Compound & Space group & Method & Result \\
\hline
Pd$_{14}$AuSn & Amm2 & DFT-r2SCAN & V$_{zz}$ at the Au nucleus 12.0 ×10²¹ V/m²; (V$_{xx}$ − V$_{yy}$)/V$_{zz}$ at the Au site 0.29; magnitude of the Au quadrupole coupling constant 159 MHz; Au NQR frequency ν$_{NQR}$ (highest line) 80.4 MHz \\
Sc$_3$RhAu$_2$ & P4/mmm & DFT-r2SCAN & V$_{zz}$ at the Au nucleus -2.99 ×10²¹ V/m²; (V$_{xx}$ − V$_{yy}$)/V$_{zz}$ at the Au site 0.00; magnitude of the Au quadrupole coupling constant 39.6 MHz; Au NQR frequency ν$_{NQR}$ (highest line) 19.8 MHz \\
Y$_2$Au$_6$Ga & P$\bar{3}$m1 & DFT-r2SCAN & V$_{zz}$ at the Au nucleus -7.31 ×10²¹ V/m²; (V$_{xx}$ − V$_{yy}$)/V$_{zz}$ at the Au site 0.35; magnitude of the Au quadrupole coupling constant 96.6 MHz; Au NQR frequency ν$_{NQR}$ (highest line) 49.3 MHz \\
Cs$_3$HgCl$_5$ & I4/mcm & r2SCAN+rVV10 & V$_{zz}$ at the Hg nucleus -3.84 ×10²¹ V/m²; (V$_{xx}$ − V$_{yy}$)/V$_{zz}$ at the Hg site 0.00; magnitude of the Hg quadrupole coupling constant 35.9 MHz; Hg NQR frequency ν$_{NQR}$ (highest line) 18.0 MHz \\
NdIrGe$_2$ & Immm & DFT-r2SCAN & V$_{zz}$ at the Ir nucleus -16.1 ×10²¹ V/m²; (V$_{xx}$ − V$_{yy}$)/V$_{zz}$ at the Ir site 0.85; magnitude of the Ir quadrupole coupling constant 318 MHz; Ir NQR frequency ν$_{NQR}$ (highest line) 177 MHz \\
Ti$_2$PdPt & Cmmm & DFT-r2SCAN & V$_{zz}$ at the Pt nucleus -6.42 ×10²¹ V/m²; (V$_{xx}$ − V$_{yy}$)/V$_{zz}$ at the Pt site 0.50 \\
La$_6$RuPt$_2$ & P2$_1$/c & DFT-r2SCAN & V$_{zz}$ at the Pt nucleus -20.1 ×10²¹ V/m²; (V$_{xx}$ − V$_{yy}$)/V$_{zz}$ at the Pt site 0.14 \\
HgCd(CO$_3$)$_2$ & C2/c & DFT-r2SCAN & V$_{zz}$ at the C nucleus 3.25 ×10²¹ V/m² \\
IrInGe & P4/nmm & DFT-r2SCAN & V$_{zz}$ at the Ir nucleus 1.60 ×10²¹ V/m²; (V$_{xx}$ − V$_{yy}$)/V$_{zz}$ at the Ir site 0.00; magnitude of the Ir quadrupole coupling constant 31.6 MHz; Ir NQR frequency ν$_{NQR}$ (highest line) 15.8 MHz \\
Ni$_3$Rh$_4$Ir & C2/m & DFT-r2SCAN & V$_{zz}$ at the Ir nucleus -2.73 ×10²¹ V/m²; (V$_{xx}$ − V$_{yy}$)/V$_{zz}$ at the Ir site 0.71; magnitude of the Ir quadrupole coupling constant 53.9 MHz; Ir NQR frequency ν$_{NQR}$ (highest line) 29.1 MHz \\
CaIrGeSi$_2$ & I4mm & DFT-r2SCAN & V$_{zz}$ at the Ir nucleus -4.91 ×10²¹ V/m²; (V$_{xx}$ − V$_{yy}$)/V$_{zz}$ at the Ir site 0.00 \\
Ca$_2$Ni$_3$IrGa$_4$ & P$\bar{4}$m2 & DFT-r2SCAN & V$_{zz}$ at the Ir nucleus 15.6 ×10²¹ V/m²; (V$_{xx}$ − V$_{yy}$)/V$_{zz}$ at the Ir site 0.00 \\
GdPt4In & F-43m & DFT-r2SCAN & V$_{zz}$ at the Pt nucleus -30.8 ×10²¹ V/m²; (V$_{xx}$ − V$_{yy}$)/V$_{zz}$ at the Pt site 0.00 \\
Co$_2$Ni$_4$Pt$_3$ & C2/m & DFT-r2SCAN & V$_{zz}$ at the Co nucleus -2.75 ×10²¹ V/m²; (V$_{xx}$ − V$_{yy}$)/V$_{zz}$ at the Co site 0.50; magnitude of the Co quadrupole coupling constant 28.0 MHz; Co NQR frequency ν$_{NQR}$ (highest line) 5.84 MHz \\
Na$_2$HgGaF$_8$ & Cmmm & DFT-r2SCAN & V$_{zz}$ at the Hg nucleus -5.47 ×10²¹ V/m²; (V$_{xx}$ − V$_{yy}$)/V$_{zz}$ at the Hg site 0.45 \\
Ca$_8$Rh$_2$Au & Cm & DFT-r2SCAN & V$_{zz}$ at the Au nucleus 10.5 ×10²¹ V/m²; (V$_{xx}$ − V$_{yy}$)/V$_{zz}$ at the Au site 0.69; magnitude of the Au quadrupole coupling constant 138 MHz; Au NQR frequency ν$_{NQR}$ (highest line) 74.4 MHz \\